First-principles data

crystal, space group, theory, result, measured
Y₄In₃Sn, "Im-3m, No. 229", DFT-PBE, volumetric mass density 6.32 g cm⁻³; decomposition energy (negative if stable) 69 meV/atom; cohesive energy per atom 3.88 eV/atom; total DOS at the Fermi energy 0.59 per eV per atom, -
LiCu₂VO₄, "Pmn2₁, No. 31", DFT-r2SCAN, volumetric mass density 4.65 g cm⁻³; decomposition energy (negative if stable) 35 meV/atom; cohesive energy per atom 4.92 eV/atom, -
Ba₂PtPo₆, "Fm-3m, No. 225", r2SCAN+rVV10, volumetric mass density 9.18 g cm⁻³; decomposition energy (negative if stable) 160 meV/atom; cohesive energy per atom 3.57 eV/atom; total DOS at the Fermi energy 0.68 per eV per atom, -
Rb₂LiAsS₄, "I-42m, No. 121", r2SCAN+rVV10, volumetric mass density 3.11 g cm⁻³; decomposition energy (negative if stable) 21 meV/atom; cohesive energy per atom 3.34 eV/atom, -
AgV₃O₇, "C2, No. 5", DFT-PBE, volumetric mass density 4.35 g cm⁻³; decomposition energy (negative if stable) 65 meV/atom; cohesive energy per atom 5.74 eV/atom; total DOS at the Fermi energy 0.37 per eV per atom, -
calcium hydrosulfide (Ca(SH)₂), "P-3m1, No. 164", r2SCAN+rVV10, volumetric mass density 1.86 g cm⁻³; decomposition energy (negative if stable) 51 meV/atom; cohesive energy per atom 3.66 eV/atom, -
ScNiSi₂, "Cmcm, No. 63", DFT-PBE, volumetric mass density 4.63 g cm⁻³; cohesive energy per atom 5.18 eV/atom; total DOS at the Fermi energy 0.60 per eV per atom, -
LaTiTaO₆, "C2, No. 5", DFT-PBE, volumetric mass density 6.34 g cm⁻³; decomposition energy (negative if stable) 8 meV/atom; cohesive energy per atom 7.22 eV/atom, -
BaRuO4, I41/a, r2SCAN+rVV10, volumetric mass density 5.11 g cm⁻³; decomposition energy (negative if stable) 30 meV/atom; cohesive energy per atom 5.22 eV/atom, -
CsAgF₅, "P4/mmm, No. 123", DFT-r2SCAN, volumetric mass density 3.94 g cm⁻³; decomposition energy (negative if stable) 7 meV/atom; cohesive energy per atom 2.83 eV/atom, -
FeNi₆Ge, "Fm-3m, No. 225", DFT-r2SCAN, volumetric mass density 9.09 g cm⁻³; decomposition energy (negative if stable) 30 meV/atom; cohesive energy per atom 4.72 eV/atom; total DOS at the Fermi energy 0.62 per eV per atom, -
Sc₂Zr₂NbGa₃, "I4/m, No. 87", DFT-PBE, volumetric mass density 6.15 g cm⁻³; cohesive energy per atom 4.94 eV/atom; total DOS at the Fermi energy 1.06 per eV per atom, -
Sr₂LaGaS₅, "Fmmm, No. 69", DFT-r2SCAN, volumetric mass density 4.19 g cm⁻³; decomposition energy (negative if stable) 62 meV/atom; cohesive energy per atom 4.79 eV/atom, -
HfOsGe, Ima2, DFT-r2SCAN, volumetric mass density 15.05 g cm⁻³; decomposition energy (negative if stable) -90 meV/atom; cohesive energy per atom 6.79 eV/atom; total DOS at the Fermi energy 0.25 per eV per atom, -
ZrIBr, "Pnma, No. 62", r2SCAN+rVV10, volumetric mass density 5.62 g cm⁻³; cohesive energy per atom 4.22 eV/atom, -
TlSmS₂, "R-3m, No. 166", DFT-PBE, volumetric mass density 6.27 g cm⁻³; decomposition energy (negative if stable) -47 meV/atom, -
Rb₂SbCl₆, "Fm-3m, No. 225", r2SCAN+rVV10, volumetric mass density 3.30 g cm⁻³; decomposition energy (negative if stable) -10 meV/atom; cohesive energy per atom 3.02 eV/atom; total DOS at the Fermi energy 0.38 per eV per atom, -
KScV3O5, R3m, r2SCAN+U, volumetric mass density 4.60 g cm⁻³; total DOS at the Fermi energy 0.202 per eV per atom, -
ordered BaHf₀.₅Zr₀.₅O₃, "P4/mmm, No. 123", DFT-r2SCAN, volumetric mass density 7.22 g cm⁻³; decomposition energy (negative if stable) 0 meV/atom; cohesive energy per atom 6.94 eV/atom, -
CsPdCl₃, "Pm-3m, No. 221", r2SCAN+rVV10, volumetric mass density 4.61 g cm⁻³; decomposition energy (negative if stable) -44 meV/atom; cohesive energy per atom 3.27 eV/atom, -
LiSi₂N₃, "Cmc2₁, No. 36", DFT-r2SCAN, volumetric mass density 3.00 g cm⁻³; cohesive energy per atom 5.54 eV/atom, -
BaSe3, P-421m, DFT-r2SCAN, volumetric mass density 5.36 g cm⁻³; decomposition energy (negative if stable) -20 meV/atom; cohesive energy per atom 3.65 eV/atom, "density = 5.52 g/cm³ (BaS3 type, X-ray powder diffraction)"
ZnMn₄S₅, "I-4, No. 82", r2SCAN+rVV10, volumetric mass density 3.57 g cm⁻³; decomposition energy (negative if stable) 10 meV/atom; cohesive energy per atom 4.16 eV/atom, -
PI₄Br, "R3m, No. 160", r2SCAN+D4, volumetric mass density 3.65 g cm⁻³; decomposition energy (negative if stable) 5 meV/atom, -
ScRh₆Si₃P, "P-6m2, No. 187", DFT-r2SCAN, volumetric mass density 8.39 g cm⁻³; cohesive energy per atom 5.89 eV/atom; total DOS at the Fermi energy 0.29 per eV per atom, -
Lu₃Co₈Zn, "R-3m, No. 166", DFT-r2SCAN, volumetric mass density 10.37 g cm⁻³; cohesive energy per atom 4.52 eV/atom; total DOS at the Fermi energy 0.94 per eV per atom, -
K₂LiCrF₆, "Fm-3m, No. 225", r2SCAN+rVV10, volumetric mass density 3.40 g cm⁻³; decomposition energy (negative if stable) -61 meV/atom; cohesive energy per atom 4.49 eV/atom, -
Sc2Hf5O13, P1, DFT-PBE, volumetric mass density 8.53 g cm⁻³, -
NbIrSi, "F-43m, No. 216", DFT-PBE, volumetric mass density 9.90 g cm⁻³; decomposition energy (negative if stable) 136 meV/atom; cohesive energy per atom 7.02 eV/atom, -
CaBe₂N₂, "I4/mcm, No. 140", r2SCAN+rVV10, volumetric mass density 2.72 g cm⁻³; decomposition energy (negative if stable) 22 meV/atom; cohesive energy per atom 5.21 eV/atom, -
MnVSe₂, "P-3m1, No. 164", DFT-r2SCAN, volumetric mass density 5.71 g cm⁻³; decomposition energy (negative if stable) 17 meV/atom; cohesive energy per atom 4.22 eV/atom, -
stannite copper cadmium germanium selenide, -, r2SCAN+rVV10, volumetric mass density 5.73 g cm⁻³; decomposition energy (negative if stable) 2 meV/atom; cohesive energy per atom 3.46 eV/atom, "density = 5.45 g/cm³ (α, stannite type)"